First-principles data

defect complex V_O + 2 F near the heterointerface of an amorphous SiO₂ film on amorphous InGaZnO₄, 0.8 Å deep in a-InGaZnO₄, measured from interface 1; r²SCAN (remark: one site in one model; shallow levels aren't counted; includes a wider rearrangement of the stack); thermodynamically stable charge state with E_F at the valence band maximum of amorphous InGaZnO₄: 2 e; stable charge state at the CBM of amorphous InGaZnO₄: 0.00 e
gaseous nitric acid (HNO3), O atom (bonded to H and N), molecule in vacuo; r2SCAN ΔSCF on r2SCAN+rVV10 geometries; E_B(O 1s) (E_vac = 0, calibrated to one experimental line): 541.17 eV; O 1s core-level shift with respect to O bound to 2 H atoms in gaseous H₂O: 1.27 eV; O 1s initial-state shift vs. O bound to 2 H in H₂O(g): 2.67 eV; core-hole screening part of the O 1s CLS relative to O coordinated to 2 H in an isolated H₂O molecule: -1.40 eV
a Si dangling bond (backed by two Si and one O) near the interface of HfO2/nitrided SiO2 on Si(001), 0.4 Å into the Si from interface 4, the lower (001) face of Si against SiO2; HSE06 (remark: one site in one model); total spin moment in charge state +1: 0.00 μB; d_min of the Si atom (bond to O, q = +1): 1.612 Å; q_IAO(Si), charge state +1: 0.85 e
gaseous PH2Et, name: ethylphosphine; ωB97X-D3(BJ); distance from central P to ligand H: 1.418 Å; distance from central P to ligand C: 1.850 Å; narrowest C–P–H angle: 97 °; θ_max(C–P–H): 98 °; θ(H–P–H): 93 °
amorphous InGaZnO_x (In/Ga/Zn molar ratio 5/1/3), O atom (bonded to 4 In; 3.14 Å from the defect) at an O vacancy (charge 0; the missing O was bonded to 3 In and 1 Zn; nearest metals In at 1.7 Å, In at 1.9 Å, Zn at 2.2 Å, In at 2.7 Å and In at 3.5 Å); LAK on r2SCAN geometries (remark: such values missed their lab check; a learned potential made the glass); C_Q(¹⁷O): 1.20 MHz
an O vacancy with added 2 H near the interface of amorphous Al2O3 on amorphous InGaZnO4, 6.6 Å into the amorphous InGaZnO4 from interface 2; HSE06 (remark: one site in one model; a lower structure may be missing; includes a wider rearrangement of the stack; not checked against measurements); −ΔE for the capture of 2 free H atoms, with q = +2 before and after capture: 5.61 eV
SF₆ on low-cristobalite SiO₂(101) with OSiMe3 and OH densities of 2.4 and 2.4 per nm², respectively, molecular adsorbate, areal density 0.61 nm⁻²; r2SCAN+rVV10 (remark: one of several forms of this termination); adsorption-induced deformation energy of the surface: 0.01 eV; molecular deformation energy on adsorption: 0.00 eV; interaction energy between the deformed adsorbate and the deformed surface: -0.26 eV; ΔE_c,nl on adsorption (nonlocal dispersion term): -0.20 eV
amorphous hydrogenated silicon carbide (a-SiC:H) containing 42 at.% hydrogen (Si₄₀C₄₄H₆₀ model), reaction Si-C + HF → Si-F + H-C of one molecule with one Si-C bond, for cleavage of one typical Si–C bond of length 1.92 Å, Si center bound to 4 C, departing C bound to 2 H and 2 Si, angles at C of 103°, 109° and 120° to the bond; r2SCAN+rVV10 (remark: this method missed its lab check on reaction energies; the glass is a bond-switching model); G(products) − G(reactants) at 25 °C with each gas at 1 bar: 0.42 eV; G(products) − G(reactants) at 400 °C with each gas at 1 bar: 1.00 eV; G(products) − G(reactants) at 900 °C with each gas at 1 bar: 1.77 eV
Ag substituting for Al at the Σ5 (310)[001] symmetric tilt grain boundary in CsCl-type NiAl, 1.29 solute atoms per nm²; r²SCAN; shortest Ag-Al contact: 2.45 Å; shortest Ag-Ni contact: 2.60 Å; GB expansion along the plane normal, referenced to the clean GB: 0.02 Å
Ru (P6₃/mmc, no. 194), cleavage along a (0001) plane doped with Sc at Ru sites, Γ_Sc = 3.95 nm⁻² (1 per 4 primitive 2D cells), cell charge q = 0, cleaved between atomic planes spaced by 2.13 Å; RPBE on rescaled r2SCAN geometries (remark: not checked against measurements); Griffith work of fracture after relaxation (both fracture surfaces together): 4.18 J m-2
Rh (Fm-3m, no. 225), impurity-diffusion jump of one tin atom into a neighboring rhodium vacancy, jump distance 2.69 Å, fractional displacement (0, 0.5, 0.5); RPBE (remark: not checked against measurements); forward hop barrier: 0.70 eV
P substituting for Ir at the Σ3 (111)[1-10] symmetric tilt grain boundary in CsCl-type IrAl, one solute atom per 0.62 nm²; PBEsol (remark: not checked against measurements; the fracture surfaces are metastable); Δ(2γ_int) per solute atom in the Rice-Wang model, solute at its most stable site on either fracture surface (negative = embrittling): -2.56 eV
2H-MoS2 (P63/mmc), C on S's site next to a vacancy of S, 2H polytype, at the measured lattice, charge -2, C3v symmetry, local vibrational mode: the highest of 2, 2-fold degenerate; r²SCAN; fractional contribution of the defect's carbon atom to the kinetic energy of the mode: 0.94; higher of the kinetic energy distribution (KED) fractions for the 2 molybdenum atoms 1.97 Å from the defect's carbon: 0.02; lesser of the fractional contributions to the mode kinetic energy from the 2 Mo neighbours 1.97 Å away from the C of the defect: 0.02
SiGe (F-43m) with P on 1.56% of the Si sites (3.7×10²⁰ cm⁻³), ordered alloy, periodic array of neutral dopants, at the undoped r2SCAN lattice, no spin-orbit coupling; LAK on r2SCAN geometries (remark: the same calculation in HSE06 missed its lab check); Fermi energy E_F above the valence-band maximum (VBM): 1.227 eV; electron Drude effective mass: 0.354 m₀; ω_p (unscreened): 1.19 eV
O vacancy near the interface of SiO₂ on 4H-SiC, polar (0001)/(000-1) faces, 0.9 Å into the amorphous SiO2 from interface 1, the Si face, (0001), of 4H-SiC against SiO2, total charge 0, reaction: Si-Si + H2 → Si-H + H-Si; RPBE (remark: one path at one site in one model; may include a change elsewhere in the stack; not checked against measurements); energy of the initial state with respect to the neutral site plus free H₂: 1.17 eV; relative energy of the transition state (zero: separated neutral site and H₂ gas molecule): 2.59 eV; ΔE_FS vs. neutral site + H₂(g): 0.47 eV
HfZrO₄ (Pc, no. 7), pair made of Al at the Zr position and the O vacancy (Al_Zr–V_O), polar orthorhombic phase, Hf and Zr in alternate (001) planes, charge -1, on the O site with 2 Hf at 2.12 to 2.24 Å and 2 Zr at 2.15 to 2.26 Å, atom: Zr with 6 O at 2.06 to 2.27 Å, 2.1 Å from the defect; r²SCAN (remark: the vacancy's electrons may be shared out unevenly); ground-state Bader charge of Zr: 2.09 e; Δq_Bader(Zr) relative to the pristine bulk: -0.58 e
gas-phase bond fission of SiHFBrI yielding SiFBrI + H; PBE0-D3(BJ)//ωB97X-D3(BJ) (remark: not checked against measurements); bond strength (BDE, 0 K): 3.59 eV
GaN (P6₃mc, no. 186), ordered alloy with Al substituting for 1 of 2 Ga atoms, wurtzite, charge-neutral GaAlN₂ supercell, space group P3m1, Al occupying entire (0001) planes; RPBE; mean lattice parameter ⟨a⟩ (host-cell basis): 3.193 Å; average lattice parameter c referred to the host unit cell: 5.178 Å
cyclo[CH₂CH₂CH₂CHCH]* → cyclo[CH₂CH₂CHCHCH]* + H* on Mo(321); harmonic transition-state theory on RPBE//rev-vdW-DF2; log10 of the forward rate coefficient in s⁻¹ at 200 °C: 5.6; log10 of the forward rate coefficient in s⁻¹ at 300 °C: 6.7; log10 of the forward rate coefficient in s⁻¹ at 400 °C: 7.5; log10 k_b (s⁻¹ per site, unit coverages) at 300 °C: 0.9; log10 of the fraction of gas-phase collisions with the surface that lead to reaction at 300 °C: -3.5
the reaction Ta(HBr)NBr4* → TaNBr4* + HBr* on N-terminated ε-TaN(10-11); rev-vdW-DF2 (remark: this method puts whole depositions too far uphill); reaction energy for separately adsorbed reactants and products: -2.10 eV
an isolated pair of neutral Ru and Cs atoms, lowest electronic state found, head-on collision, by centre-of-mass energy; scalar-relativistic Hartree-Fock (remark: not checked against measurements); closest-approach distance at 3000 eV: 0.519 Å
InGaZnO₄ (P2/m, no. 10), N interstitial defect (Nᵢ), Ga and Zn ordered in rows, charge +2, spin 1/2, about Cs symmetry, nucleus: In with 6 O at 2.09 to 2.43 Å and 1 N at 2.20 Å, 2.2 Å from the atom with the most spin; r2SCAN on HSE06 geometries (remark: the isotropic part lacks core polarization); indium-115 isotropic HFC constant: -57.7 MHz; ¹¹⁵In anisotropic HF coupling A_aniso (A∥ = A_iso + 2A_aniso): -3.87 MHz
pristine iridium (111) substrate, C atom (in CH3; bonded to 3 H, and to Ir of the surface) of the adsorbed product of the step SiMe3* → SiMe2* + Me* (earlier: SiMe3(NMe2) dissociates at its bond to NMe2), at a coverage of 0.98/nm²; r2SCAN on r2SCAN+rVV10 geometries (remark: the product may have lower forms); Bader charge on C in the ground state: -0.13 e; final-state partial charge on C from Bader analysis, including the charge of the core hole: -1.09 e; adsorbate's uptake of Bader electrons in response to core ionisation (overstates the charge transfer): 0.76
4H-SiC (P63mc), F on C's site, 4H polytype, charge +2, spin 1/2, on the quasi-cubic site of C, about Cs symmetry, nucleus: Si with 3 C at 1.82 to 1.84 Å, with the most spin, mean of 2 alike; r2SCAN on HSE06 geometries (remark: this charge is never the stable one; the isotropic part lacks core polarization); isotropic part of the ²⁹Si hyperfine tensor: -142 MHz; ²⁹Si dipolar hyperfine coupling T (A∥ = a_iso + 2T): -32.8 MHz